Experimentally, SrSi2 (P4332) has a density of 3.35 g/cm³ (cubic). DFT-r2SCAN predicts that SrSi2 [P4332] has a ρ of 3.41 g cm⁻³, an energy relative to the most stable decomposition products of -31 meV per atom, a cohesive energy of 4.13 eV atom⁻¹ and a density of states at the Fermi energy of 0.11 per eV per atom.

Experiment gives NiO (Fm-3m) a density of 6.81 g/cm³. r2SCAN+U+rVV10 gives rock-salt nickel oxide a ρ of 6.84 g cm⁻³ and an energy relative to the most stable decomposition products of -96 meV per atom.

r2SCAN+U predicts that 3R-YCuO2 has a ρ of 4.99 g cm⁻³ and an energy relative to the most stable decomposition products of 16 meV per atom.

DFT-r2SCAN gives monoclinic Li4BeF6 [Cc] a ρ of 2.29 g cm⁻³, an energy relative to the most stable decomposition products of 46 meV per atom and a cohesive energy of 4.62 eV atom⁻¹.

DFT-r2SCAN predicts that LaSi5 [C2/m] has a ρ of 3.69 g cm⁻³, an energy relative to the most stable decomposition products of 187 meV per atom, a cohesive energy of 4.71 eV atom⁻¹ and a density of states at the Fermi energy of 0.10 per eV per atom.

DFT-r2SCAN predicts that monoclinic CrTa2S6 [C2/m] has a ρ of 5.35 g cm⁻³, an energy relative to the most stable decomposition products of 8 meV per atom, a cohesive energy of 5.24 eV atom⁻¹ and a density of states at the Fermi energy of 0.27 per eV per atom.

In the lab, CdFe2O4 (Fd-3m) shows a density of 5.898 g/cm³ (cubic spinel, ceramic, 298 K, X-ray density). r2SCAN+U predicts that spinel CdFe2O4 [Fd-3m] has a ρ of 5.75 g cm⁻³ and an energy relative to the most stable decomposition products of 15 meV per atom.

Measurements on CoTiO3 (R-3) find a density of 4.986 g/cm³ (ilmenite type, 298 K, X-ray diffraction). DFT-r2SCAN gives ilmenite-type cobalt titanate a ρ of 5.04 g cm⁻³, an energy relative to the most stable decomposition products of 8 meV per atom and a cohesive energy of 6.05 eV atom⁻¹.

DFT-r2SCAN gives rhombohedral TiVO3 [R3c] a ρ of 4.77 g cm⁻³, an energy relative to the most stable decomposition products of -24 meV per atom and a cohesive energy of 6.56 eV atom⁻¹.

r2SCAN+rVV10 predicts that orthorhombic MgHgS2 [Pmn21] has a ρ of 5.01 g cm⁻³, an energy relative to the most stable decomposition products of 56 meV per atom and a cohesive energy of 3.09 eV atom⁻¹.

r2SCAN+rVV10 predicts that orthorhombic Cd4OS3 [Pmn21] has a ρ of 5.20 g cm⁻³, an energy relative to the most stable decomposition products of 44 meV per atom and a cohesive energy of 3.05 eV atom⁻¹.

r2SCAN+rVV10 gives tetragonal SiAs4Se8 [P-4] a ρ of 4.44 g cm⁻³, an energy relative to the most stable decomposition products of 40 meV per atom and a cohesive energy of 3.16 eV atom⁻¹.

In experiments on K2LiAlF6 (high-temperature form, P3m1), the density is 2.998 g/cm³ (single crystal, X-ray density, X-ray diffraction). DFT-r2SCAN predicts that cubic K2LiAlF6 [Fm-3m] has a ρ of 3.15 g cm⁻³, an energy relative to the most stable decomposition products of -34 meV per atom and a cohesive energy of 4.71 eV atom⁻¹.

DFT-r2SCAN gives tetragonal HfTiC2 [I41/amd] a ρ of 9.14 g cm⁻³, an energy relative to the most stable decomposition products of 58 meV per atom, a cohesive energy of 7.54 eV atom⁻¹ and a density of states at the Fermi energy of 0.12 per eV per atom.

DFT-r2SCAN gives hexagonal Fe6Si2B [P-62m] a ρ of 6.94 g cm⁻³, an energy relative to the most stable decomposition products of -21 meV per atom, a cohesive energy of 5.10 eV atom⁻¹ and a density of states at the Fermi energy of 0.36 per eV per atom.

r2SCAN+U predicts that tetragonal MgMn5O8 [I-4m2] has a ρ of 4.55 g cm⁻³ and an energy relative to the most stable decomposition products of 2 meV per atom.